First-principles data

We ran optB86b-vdW on orthorhombic Ag₅Cu₃Pd (Imm2) (remark: doubtful: it includes the strain energy of another functional's geometry) and found that its enthalpy of mixing ΔH_mix from the I4/mmm end members PdCu₈ and PdAg₈ is 68.67 meV per atom.